First-principles data

## free-standing HfO2 slab (parent phase: polar orthorhombic Pca21, orientation: (001), cation layers: 6), polar direction c, 1×2 lateral cell, positive face capped with 2 OH⁻ and negative face with 2 H⁺, 1 Be atoms on the Hf sublattice and 1 vacant O site per 52 Å² cell, dopants confined to the outermost cation layer of the positive-polarity face
r²SCAN on r²SCAN+rVV10 geometries results
remark: the same calculation in r2SCAN+rVV10 missed its lab check; includes a lasting rearrangement of the host; the doped film is only metastable with the dopants in the middle
segregation energy from the film's middle (negative if favorable): -1.197 eV per Be